{"compound": "GaAg2BSSe3", "space_group": "No. 1", "system": "+2% (001) biaxial strain", "method": "r²SCAN", "largest Ag–ligand distance in the first coordination shell [Å]": 2.828, "ε⊥ (normal to the (001) plane) [%]": -3.050}
{"compound": "SnGa2Sr3Si", "space_group": "No. 44", "method": "GGA-PBEsol", "atomic volume [Å³ per atom]": 28.0}